Computed values

RuTe2(110)/K3AuO(110) junction | r2SCAN+rVV10 | work of separation: 0.76 J/m² | shortest distance across: 1.97 Å | interface dipole: 3.10 eV
β-Ga2O3/β-Al0.75In0.5Ga0.75O3 heterojunction, pseudomorphic on β-Al0.75In0.5Ga0.75O3(−201) | a dielectric-dependent hybrid + SOC (remark: this method failed a lab check: barrier for holes) | hole barrier from the first layer into the second: -0.195 eV
CuInSe2(110) with an InGaAs2(112) [zincblende (110)] overlayer, coincidence cell 2 | r2SCAN+rVV10 with dielectric-dependent hybrid r2SCAN band edges (remark: not checked against measurements) | valence offset (film less substrate): 0.28 eV | conduction offset (film less substrate): 0.10 eV
F as an interstitial at the interface of Ge on Si(001), 1.69×10¹⁴ per cm² | hybrid DFT (HSE06) | segregation energy (from the interior of Si): -0.08 eV | segregation energy (from the interior of Ge): -0.09 eV | partition energy (inside Ge less inside Si): 0.01 eV
NiO(100)/Te(10-10) junction | r2SCAN+rVV10 | work of separation: 0.60 J/m² | shortest distance across: 2.71 Å | interface dipole: 0.07 eV
Ti3Ir on Cd2SeTe(001) | DFT (r2SCAN) | interface energy: 0.28 J/m²
indium impurity on the Si site at a graded Si(111)/SiO2 interface, 1.95·10¹⁴ at./cm² | DFT (r2SCAN) (remark: energies inside the insulator are largely the cost of charging the slab; an idealized interface; this method failed its lab check) | energy relative to the main interface site (in place of Si, in the interior of Si): 0.09 eV | energy relative to the main interface site (in place of Si, in the sixth atomic layer of Si): 0.09 eV | energy relative to the main interface site (in place of Si, in the third atomic layer of Si): 0.00 eV | energy relative to the main interface site (in place of Si, in the first atomic layer of Si): 0.41 eV | energy relative to the main interface site (in place of Si, in the second atomic layer of Si): 0.23 eV | energy relative to the main interface site (in place of Si, in the interior of SiO2): 5.42 eV
NiAl(110) contact to ML phosphorene | r2SCAN+rVV10 | unrelaxed work of separation: 1.446 J/m² | spacing: 2.281 Å | work function of the contact: 4.881 eV | change of vacuum level on adding the sheet: -0.270 eV
Pt3Ru/a-ZrO2 interface | DFT (r2SCAN) (remark: a learned potential made the glass) | work function of the parted electrode: 5.171 eV | unrelaxed work of separation: 1.719 J/m²
DyH2(110)/YNiBi(110) junction | r2SCAN+rVV10 (remark: this method failed a lab check: work of separation) | work of separation: 1.40 J/m²
Pt(111) contact to ML arsenene | r2SCAN+rVV10 with HSE06 band edges (remark: this method failed a lab check: a barrier's change between two contacts, against spectra) | electron barrier: 0.907 eV | hole barrier: 1.198 eV
Cu3Al(100)/GaAs(110) junction | r2SCAN+rVV10 (remark: this method failed a lab check: work of separation) | work of separation: 1.40 J/m²
HoTl(111)/La2Si2O7(001) junction | r2SCAN+rVV10 | shortest distance across: 2.27 Å | interface dipole: 1.19 eV
c-BN(100) with a HfO2(010) (Pbca) overlayer | r2SCAN+rVV10 with HSE06 band edges | valence offset (film less substrate): -1.85 eV | conduction offset (film less substrate): -1.63 eV
R3m InSe(0001) on P-3m1 AgScSe2(0001) | r2SCAN+rVV10 | work of separation: 0.56 J/m² | shortest distance across: 2.55 Å | interface dipole: -0.06 eV
crystalline Ni on amorphous HfO2 with 2 O/nm² between them | DFT (r2SCAN) (remark: a learned potential made the glass; this method failed its lab check) | effective work function: 5.060 eV